DFT results

According to HSE06 with r2SCAN's spin-orbit shift, a vertical Mo0.25W0.75Se2/WSe2 heterostructure of monolayers has a calculated bandgap of WSe2 of 1.72 eV and a calculated bandgap of Mo0.25W0.75Se2 of 1.74 eV. According to HSE06 with r2SCAN's spin-orbit shift, a vertical SrFI/ZrNBr heterostructure of monolayers has a calculated bandgap of ZrNBr of 2.58 eV and a calculated bandgap of SrFI of 5.42 eV. According to HSE06 with r2SCAN's spin-orbit shift, a vertical InSe/HfNI heterostructure of monolayers has a calculated bandgap of HfNI of 1.37 eV and a calculated bandgap of InSe of 2.39 eV. At the HSE06 with r2SCAN's spin-orbit shift level, a vertical WTe2/PbI2 heterostructure of monolayers shows a calculated bandgap of PbI2 of 2.54 eV and a calculated bandgap of WTe2 of 1.14 eV. According to HSE06 with r2SCAN's spin-orbit shift, HfS3 on phosphorene has a calculated bandgap of phosphorene of 1.55 eV and a calculated bandgap of HfS3 of 1.94 eV. At the HSE06 with r2SCAN's spin-orbit shift level, a vertical WSe2/MoS2 heterostructure of monolayers shows a calculated bandgap of MoS2 of 2.07 eV and a calculated bandgap of WSe2 of 1.72 eV. At the HSE06 with r2SCAN's spin-orbit shift level, a vertical MoSeTe/WSTe heterostructure of monolayers shows a calculated bandgap of WSTe of 1.65 eV and a calculated bandgap of MoSeTe of 1.59 eV. According to HSE06 with r2SCAN's spin-orbit shift, a vertical CdCl2/CdI2 heterostructure of monolayers has a calculated bandgap of CdI2 of 3.12 eV and a calculated bandgap of CdCl2 of 5.39 eV. At the HSE06 with r2SCAN's spin-orbit shift level, a vertical ZrSe3/BiITe heterostructure of monolayers shows a calculated bandgap of BiITe of 1.17 eV and a calculated bandgap of ZrSe3 of 1.22 eV. According to HSE06 with r2SCAN's spin-orbit shift, a vertical TiNBr/PtTeS heterostructure of monolayers has a calculated bandgap of PtTeS of 1.23 eV and a calculated bandgap of TiNBr of 1.60 eV. According to HSE06 with r2SCAN's spin-orbit shift, a vertical BN/SnSe2 heterostructure of monolayers has a calculated bandgap of SnSe2 of 1.45 eV and a calculated bandgap of BN of 5.65 eV. According to HSE06 with r2SCAN's spin-orbit shift, MoSe2 on PtTeS has a calculated bandgap of PtTeS of 1.23 eV and a calculated bandgap of MoSe2 of 1.79 eV.